[DFT (r2SCAN)] Ni2FeAl (Fm-3m): formation energy from the elements = -0.35 eV/atom
[rev-vdW-DF2] titanium oxydifluoride (P4mm, No. 99): formation energy from the elements = -3.32 eV/atom
[r2SCAN+D4] Ge5Te4S (R3m, No. 160): formation energy from the elements = -0.05 eV/atom
[DFT (PBEsol)] Tl2Sc2C (P-3m1, No. 164): formation energy from the elements = -0.46 eV/atom
[DFT (r2SCAN)] Ga2BeO4 (P-3m1, No. 164): formation energy from the elements = -2.26 eV/atom
[r2SCAN+D4] TeO2Cl2 (Cmce): formation energy from the elements = -0.74 eV/atom
[r2SCANh] AlInSiO4 (P21/c, No. 14): formation energy from the elements = -2.69 eV/atom
[r2SCAN+rVV10] GaYI (R-3m, No. 166): formation energy from the elements = -1.22 eV/atom
[hybrid DFT (HSE06)] PtSiS (Pca21, No. 29): formation energy from the elements = -0.85 eV/atom
[r2SCAN+rVV10] S3O8 (Cm, No. 8): formation energy from the elements = -1.09 eV/atom
[DFT (r2SCAN)] PtCa (P63/mmc, No. 194): formation energy from the elements = -0.97 eV/atom
[DFT (r2SCAN)] Ga9Au (R32, No. 155): formation energy from the elements = 0.11 eV/atom
[r2SCAN+rVV10] InNa7S3 (I4/mmm, No. 139): formation energy from the elements = -1.05 eV/atom
[hybrid DFT (HSE06)] Ti2CaSrO6 (Ama2, No. 40): formation energy from the elements = -3.26 eV/atom
[r2SCAN+rVV10] half-Heusler BiNiLu: formation energy from the elements = -0.71 eV/atom
[DFT (r2SCAN)] B2 GaCo (Pm-3m, No. 221): formation energy from the elements = -0.19 eV/atom [experimental value: formation enthalpy -71 kJ/mol (B2)]